[PET-MAD-S 1.6 (machine-learned potential)] Ga2Al4N3As3 (Cm), under uniaxial strain of +1.6% in the [100] direction (remark: doubtful: this method may have relaxed the cell to another structure than the given one): volume = 16.4 Å³/atom
[DFT (PBEsol)] PtPdCo4 (F-43m): volume = 12.1 Å³/atom
[HSE06+D3] CdAt2 (R-3m), at 1.5 GPa: volume = 36.6 Å³/atom
[r2SCAN meta-GGA] NbAuLi (Cmme): volume = 16.9 Å³/atom
[BEEF-vdW] Ti3AlC (Pm-3m): volume = 14.6 Å³/atom
[MACE-MPA-0 (machine-learned potential)] Ba2PdH4 (I4/mmm): volume = 18.0 Å³/atom
[r2SCAN meta-GGA] Ta2NbW3C3 (P3m1): volume = 13.1 Å³/atom
[r2SCAN meta-GGA] VP4 (vanadium tetraphosphide) (C2/c), -2.4% isotropic strain within the (100) plane: volume = 15.2 Å³/atom